DFT results

According to r²SCAN, the 12 non-hydroxyl O atoms (those within 4 Å of the defect) at interstitial H (charge +1; as a hydroxyl; nearest metals Ga at 2.4 Å, In at 2.7 Å, Ga at 2.8 Å, Zn at 2.9 Å and Ga at 2.9 Å) in a-InGaZnO<sub>4</sub> (low density, 5.53 g/cc) (remark: not checked against measurements; a learned potential made the glass; without the cell's charged background, about 0.2 eV higher per unit of positive charge) has a mean O 1s ΔBE (initial state, same atoms, defective minus defect-free) of 0.10 eV.